Task: estimate the PBEsol on HSE06 geometries result for Ca incorporated on the Ga sublattice adjacent to Li incorporated on the Ga sublattice in β-Ga2O3 (charge 0, spin 1/2, on the Ga site with 4 O at a mean 1.84 Å and the Ga site with 6 O at a mean 2.00 Å, about C1 symmetry, nucleus: Li with 4 O at 1.77 to 2.29 Å, part of the defect, 2.47 Å from the atom with the most spin).
Answer: isotropic ⁷Li hyperfine coupling a -1.43 MHz, axial ⁷Li hyperfine coupling b (A∥ = a + 2b) 2.03 MHz, quadrupole coupling eQVzz/h of ⁷Li 0.37 MHz and net spin on the atom (in its Voronoi cell) -0.001 electrons

Q: What does HSE give for In incorporated on the Hf sublattice adjacent to a Li interstitial defect in baddeleyite-type HfO2 (charge +1, spin 1/2, about C1 symmetry, nucleus: Li with 5 O at 1.84 to 2.13 Å, 1 In at 2.36 Å and 1 Hf at 2.62 Å, part of the defect, 6.38 Å from the atom with the most spin)?
A: The isotropic ⁷Li hyperfine coupling a is -0.14 MHz, the axial ⁷Li hyperfine coupling b (A∥ = a + 2b) is 0.29 MHz, the quadrupole coupling eQVzz/h of ⁷Li is -0.28 MHz, the field-gradient asymmetry η is 0.76 and the net spin on the atom (in its Voronoi cell) is 0.000 electrons.